Simulation summary

Ra$_{3}$UO$_{6}$ (P2$_{1}$/c)
functional: r²SCAN
field gradient Vzz (U): 11.3 ×10²¹ V/m²
field gradient's asymmetry (U): 0.81

ZnNiPdF$_{6}$ (P-31c)
functional: r²SCAN+U
field gradient Vzz (Zn): 1.38 ×10²¹ V/m²
field gradient's asymmetry (Zn): 0.00
quadrupole coupling size (Zn): 4.06 MHz
highest NQR line (Zn): 1.22 MHz
field gradient Vzz (Ni): -0.038 ×10²¹ V/m²
field gradient's asymmetry (Ni): 0.00

TlMoH$_{2}$Br$_{8}$ (P-1)
functional: r²SCAN+U+rVV10
field gradient Vzz (Tl): -13.4 ×10²¹ V/m²
field gradient's asymmetry (Tl): 0.68
field gradient Vzz (Mo): 10.4 ×10²¹ V/m²
field gradient's asymmetry (Mo): 0.27
quadrupole coupling size (Mo): 5.51 MHz
highest NQR line (Mo): 1.63 MHz

CaCdMnF$_{6}$ (P4$_{2}$nm)
functional: r²SCAN+U
field gradient Vzz (Ca): 2.50 ×10²¹ V/m²
field gradient's asymmetry (Ca): 0.22
quadrupole coupling size (Ca): 2.46 MHz
highest NQR line (Ca): 0.525 MHz
field gradient Vzz (Cd): 5.51 ×10²¹ V/m²
field gradient's asymmetry (Cd): 0.13